Simulation summary

Within ωB97M-V//ωB97X-D3(BJ), the gas-phase dissociative ionization e⁻ + TeMeBr → TeMe⁺ + Br + 2 e⁻ (remark: not checked against measurements) is found to have a reaction threshold energy from thermochemistry at 0 K of 10.42 eV.
the gas-phase dissociative electron attachment e⁻ + GeMe2(NH2)2 → GeMe(NH2)2 + CH3⁻ was studied in PBE0-D3(BJ)//ωB97X-D3(BJ) (remark: not checked against measurements), where its reaction threshold energy from thermochemistry at 0 K equals 3.29 eV.
Within PBE0-D3(BJ)//ωB97X-D3(BJ), the gas-phase dissociative ionization e⁻ + RhH2F → RhH2 + F⁺ + 2 e⁻ (remark: not checked against measurements; a species has a lower, rearranged form) is found to have a reaction threshold energy from thermochemistry at 0 K of 20.95 eV.
the gas-phase dissociative electron attachment e⁻ + ZrF4(OMe2) → ZrF3(OMe2) + F⁻ was studied in PBE0-D3(BJ)//ωB97X-D3(BJ) (remark: not checked against measurements), where its reaction threshold energy from thermochemistry at 0 K equals 3.39 eV.
the gas-phase dissociative electron attachment e⁻ + Si(iBu)Cl3 → Si(iBu)Cl2⁻ + Cl was studied in PBE0-D3(BJ)//ωB97X-D3(BJ) (remark: not checked against measurements), where its reaction threshold energy from thermochemistry at 0 K equals 2.58 eV.
Within r²SCAN-D4//ωB97X-D3(BJ), the gas-phase dissociative ionization e⁻ + GeMe3(CF3) → GeMe3 + CF3⁺ + 2 e⁻ (remark: not checked against measurements) is found to have a reaction threshold energy from thermochemistry at 0 K of 12.41 eV.
Within r²SCAN-D4//ωB97X-D3(BJ), the gas-phase dissociative electron attachment e⁻ + AlMe2Et → AlMeEt + CH3⁻ (remark: not checked against measurements) is found to have a reaction threshold energy from thermochemistry at 0 K of 3.37 eV.
Within CCSD(T)//ωB97X-D3(BJ), the gas-phase dissociative ionization e⁻ + ZnCl2(AsH3) → ZnCl2 + AsH3⁺ + 2 e⁻ (remark: not checked against measurements) is found to have a reaction threshold energy from thermochemistry at 0 K of 9.98 eV.
Within ωB97M-V//ωB97X-D3(BJ), the gas-phase ion-pair formation e⁻ + W(CO)(N2) → W(N2)⁻ + CO⁺ + e⁻ (remark: not checked against measurements; a ground state's spin is unsure; spin-contaminated) is found to have a reaction threshold energy from thermochemistry at 0 K of 14.39 eV.
Within CCSD(T)//ωB97X-D3(BJ), the Cl⁻ + MoH₂⁺ (rearranged) ion-pair channel of gas-phase MoH₂Cl under electron impact (remark: not checked against measurements) is found to have a reaction threshold energy from thermochemistry at 0 K of 7.40 eV.
Within B2GP-PLYP-D3(BJ)//ωB97X-D3(BJ), the reaction FeOCl(g) + e⁻ → FeCl⁻(g) + O(g) (remark: not checked against measurements; a ground state's spin is unsure) is found to have a reaction threshold energy from thermochemistry at 0 K of 3.13 eV.
the gas-phase dissociative electron attachment e⁻ + Ta(NtBu)F2 → TaF2 + NtBu⁻ was studied in ωB97M-V//ωB97X-D3(BJ) (remark: not checked against measurements; a ground state's spin is unsure), where its reaction threshold energy from thermochemistry at 0 K equals 5.66 eV.
Within B2GP-PLYP-D3(BJ)//ωB97X-D3(BJ), the gas-phase dissociative ionization e⁻ + ZnH(OiPr) → ZnH⁺ + OiPr + 2 e⁻ (remark: not checked against measurements) is found to have a reaction threshold energy from thermochemistry at 0 K of 11.73 eV.
dissociative ionization of gas-phase SOF₃ by electron impact to give SOF₂⁺ + F + 2e⁻ was studied in PBE0-D3(BJ)//ωB97X-D3(BJ) (remark: not checked against measurements), where its reaction threshold energy from thermochemistry at 0 K equals 13.10 eV.
the dissociative attachment process e + SiH₂ClI → Cl⁻ + SiH₂I in the gas phase was studied in CCSD(T)//ωB97X-D3(BJ) (remark: not checked against measurements), where its reaction threshold energy from thermochemistry at 0 K equals 1.04 eV.
the gas-phase dissociative electron attachment e⁻ + SnH2(C2H4) → SnH(C2H4) + H⁻ was studied in PBE0-D3(BJ)//ωB97X-D3(BJ) (remark: not checked against measurements), where its reaction threshold energy from thermochemistry at 0 K equals 1.88 eV.
the reaction MoCl₃I(g) + e⁻ → MoCl₂I⁻(g) + Cl(g) was studied in PBE0-D3(BJ)//ωB97X-D3(BJ) (remark: not checked against measurements), where its reaction threshold energy from thermochemistry at 0 K equals 0.89 eV.
Mg–H bond cleavage on electron attachment to gas-phase MgH giving H⁻ and neutral Mg was studied in ωB97M-V//ωB97X-D3(BJ) (remark: not checked against measurements), where its reaction threshold energy from thermochemistry at 0 K equals 0.39 eV.
Within B2GP-PLYP-D3(BJ)//ωB97X-D3(BJ), the gas-phase dissociative ionization e⁻ + PCl2(NEtMe) → PCl(NEtMe) + Cl⁺ + 2 e⁻ (remark: not checked against measurements) is found to have a reaction threshold energy from thermochemistry at 0 K of 16.32 eV.
Within PBE0-D3(BJ)//ωB97X-D3(BJ), the gas-phase ion-pair dissociation e⁻ + FCN → CF⁻ + N⁺ + e⁻ (parent molecule: cyanogen fluoride) (remark: not checked against measurements) is found to have a reaction threshold energy from thermochemistry at 0 K of 21.39 eV.
polar dissociation of [GaBr₃]2(g) into GaBr₃⁺ and GaBr₃⁻ by electron impact was studied in r²SCAN-D4//ωB97X-D3(BJ) (remark: not checked against measurements), where its reaction threshold energy from thermochemistry at 0 K equals 8.99 eV.
Within r²SCAN-D4//ωB97X-D3(BJ), e + Ir(CO)₂(NO) → CO + Ir(CO)(NO)+ + 2e (dissociative ionization, gas phase) (remark: not checked against measurements) is found to have a reaction threshold energy from thermochemistry at 0 K of 10.62 eV.
Within B2GP-PLYP-D3(BJ)//ωB97X-D3(BJ), the gas-phase dissociative ionization e⁻ + MoCp2Br2 → MoCp2Br⁺ + Br + 2 e⁻ (remark: not checked against measurements; a ground state's spin is unsure) is found to have a reaction threshold energy from thermochemistry at 0 K of 8.70 eV.
Within PBE0-D3(BJ)//ωB97X-D3(BJ), the gas-phase dissociative ionization e⁻ + SnHBr → SnH⁺ + Br + 2 e⁻ (remark: not checked against measurements) is found to have a reaction threshold energy from thermochemistry at 0 K of 10.70 eV.
Within CCSD(T)//ωB97X-D3(BJ), the gas-phase dissociative ionization e⁻ + CMe → C⁺ + CH3 + 2 e⁻ (remark: not checked against measurements) is found to have a reaction threshold energy from thermochemistry at 0 K of 14.82 eV.
the gas-phase dissociative ionization e⁻ + Si(CF3)Cl3 → SiCl3⁺ + CF3 + 2 e⁻ was studied in ωB97M-V//ωB97X-D3(BJ) (remark: not checked against measurements), where its reaction threshold energy from thermochemistry at 0 K equals 11.47 eV.
the gas-phase EI fragmentation pathway PbOCl₂ + e⁻ → PbCl₂ + O⁺ + 2e⁻ was studied in CCSD(T)//ωB97X-D3(BJ) (remark: not checked against measurements), where its reaction threshold energy from thermochemistry at 0 K equals 14.50 eV.
the gas-phase EI fragmentation pathway POF + e⁻ → PF + O⁺ + 2e⁻ was studied in r²SCAN-D4//ωB97X-D3(BJ) (remark: not checked against measurements), where its reaction threshold energy from thermochemistry at 0 K equals 20.60 eV.
Within B2GP-PLYP-D3(BJ)//ωB97X-D3(BJ), the gas-phase dissociative ionization e⁻ + TiMeF3 → TiF3 + CH3⁺ + 2 e⁻ (remark: not checked against measurements) is found to have a reaction threshold energy from thermochemistry at 0 K of 12.20 eV.
the gas-phase dissociative ionization e⁻ + Hnacnac → nacnac⁺ (rearranged) + H + 2 e⁻ (parent molecule: N,N'-dimethyl-2,4-pentanediimine (enamine), nacnac: the neutral radical of the N,N'-dimethyl-2,4-pentanediiminato ligand) was studied in PBE0-D3(BJ)//ωB97X-D3(BJ), where its reaction threshold energy from thermochemistry at 0 K equals 8.14 eV.
the gas-phase dissociative ionization e⁻ + Al(NEtMe2) → Al⁺ + NEtMe2 + 2 e⁻ was studied in B2GP-PLYP-D3(BJ)//ωB97X-D3(BJ) (remark: not checked against measurements), where its reaction threshold energy from thermochemistry at 0 K equals 6.55 eV.
the gas-phase DEA pathway of ScCl₃(C₂H₄) with ScCl₃⁻ as the ionic fragment and C₂H₄ as the neutral fragment was studied in PBE0-D3(BJ)//ωB97X-D3(BJ) (remark: not checked against measurements), where its reaction threshold energy from thermochemistry at 0 K equals -1.03 eV.